Calculated properties

gaseous CrOCl2 (name: dichlorooxochromium) was studied in ωB97M-V//ωB97X-D3(BJ), where its Cr 3d weight in the excess-electron MO of the relaxed anion equals 47 %, its O 2p weight in the excess-electron MO of the relaxed anion equals 42 %, its Cl 3p weight in the excess-electron MO of the relaxed anion equals 4 %, its proportion of the added electron's orbital lying outside the occupied shells of the free atoms at the optimized anion geometry equals 6 % and its root-mean-square radius of the excess electron's orbital at the optimized anion geometry equals 1.3 Å. Within ωB97M-V//ωB97X-D3(BJ), gaseous CrBr2 (name: chromium dibromide) is found to have a Cr 3d weight in the excess-electron MO of the relaxed anion of 64 %, a Cr 4s weight in the excess-electron MO of the relaxed anion of 33 % and a root-mean-square radius of the excess electron's orbital at the optimized anion geometry of 1.4 Å. Within ωB97M-V//ωB97X-D3(BJ), gaseous CrMe2 (name: dimethylchromium) is found to have a Cr 3d weight in the excess-electron MO of the relaxed anion of 54 %, a Cr 4s weight in the excess-electron MO of the relaxed anion of 42 % and a root-mean-square radius of the excess electron's orbital at the optimized anion geometry of 1.7 Å.